Simulation summary

With transition-state theory on HSE06-D3(BJ)//r2SCAN+rVV10, we obtain for the reaction HfCl4 → HfCl3* + Cl* at a full inhibitor layer of FC6H4NH2 (bound by FC6H4NH2 + OH* → C6H5NF* + H2O; 3.3 per nm²) on amorphous HfO₂ with 6.7 OH/nm² (lateral cell area 1.19 nm², under 10 Pa of gas) (remark: not checked against measurements; from a constrained structure, not a true saddle; one patch of a glass that a learned potential made; the top may be a constrained point on the way into the layer; the top of the way in, as none of the reaction's own was located; with estimated vibrations) a log10 of the rate constant of the reaction from the adsorbed state in s⁻¹ (250 °C) of 5.4.
Calculations on the reaction MeSO3H → CH3O3S* + H* (by C-H scission; MeSO3H = methanesulfonic acid) on clean Ru(0001) surface (lateral cell area: 1.01 nm²) with r2SCAN+rVV10 (remark: this method missed its lab check on barriers; a lower, reacted state exists) yield an activation barrier (from the adsorbed state) of 0.58 eV.
With rev-vdW-DF2//r2SCAN+rVV10, we obtain for the reaction [C2H5S2]* + Ru(EtCp)2 → EtCp* + [C2H5S2]Ru(EtCp)* (Ru(EtCp)2 = bis(ethylcyclopentadienyl)ruthenium) at a full inhibitor layer of 1,2-ethanedithiol (bound by ethanedithiol → C2H5S2* + ½ H2; 3.4 per nm²), less one molecule per cell, on bare TiN(100) (1.78 nm² cell) (remark: not checked against measurements; an unconfirmed saddle; other bonds change too; the reference layer relaxed to a lower form) a transition-state energy (relative to the separated reactants) of 1.23 eV and an activation barrier (from the adsorbed state) of 2.27 eV.
Calculations on the reaction HfCp(NMe2)3 → C11H22HfN3* + H* (by C-H scission; HfCp(NMe2)3 = (cyclopentadienyl)tris(dimethylamido)hafnium) at a full inhibitor layer of aniline (bound by aniline → C6H6N* + ½ H2; 2.7 per nm²), less one molecule per cell, on bare W(110) (1.48 nm² cell) with r2SCAN+rVV10 (remark: an unconfirmed saddle) yield a Bader charge of the reacting W atom at the transition state of 0.26 e, a Bader charge of the reacting C atom at the transition state of -0.55 e and a Bader charge of the reacting H atom at the transition state of -0.19 e.
Calculations on bis(cyclopentadienyl)ruthenium adsorbed on α-cristobalite SiO2(101) with 4.9 NH2 per nm² (1.63 nm² cell) with ωB97M-V//r2SCAN+rVV10 (remark: not checked against measurements; the slab has a lower form; the surface is metastable, as it has a lower form) yield a molecular adsorption energy (negative if bound) of -0.86 eV.
With transition-state theory on ωB97M-V//r2SCAN+rVV10, we obtain for H2 adsorbed on amorphous Si3N4 with 4.3 NH2 and 4.3 NH per nm², carrying the product of N-H* + Ru(acac)2(CO)2 → N-Ru(acac)(CO)2* + Hacac (lateral cell area 2.33 nm², under 10 Pa of gas) (remark: not checked against measurements; one patch of a glass that a learned potential made; the precursor's own reaction is doubtful; the slab has a lower form) a log10 of the equilibrium fractional coverage by the intact molecule, ignoring reactions (250 °C) of -5.2.
Calculations on the reaction Hf(MeCp)2Me2 → C14H19Hf* + H* (by C-H scission; Hf(MeCp)2Me2 = dimethylbis(methylcyclopentadienyl)hafnium) on clean Cu(111) surface (lateral cell area: 1.48 nm²) with rev-vdW-DF2//r2SCAN+rVV10 (remark: r2SCAN+rVV10 missed its lab check on barriers) yield an activation barrier (from the adsorbed state) of 1.38 eV and a transition-state energy (relative to the separated reactants) of 0.54 eV.
Calculations on the reaction CoCp(CO)2 → Co(C5H5)(CO)* + CO* (CoCp(CO)2 = dicarbonyl(cyclopentadienyl)cobalt) on bare Mo(110) (1.12 nm² cell, gas at 10 Pa) with transition-state theory on rev-vdW-DF2//r2SCAN+rVV10 (remark: this method missed its lab check on sticking probabilities; a structure isn't fully relaxed; the adsorbed molecule has a nearly broken bond) yield a log10 of the rate constant of the reaction from the adsorbed state in s⁻¹ (250 °C) of 7.5.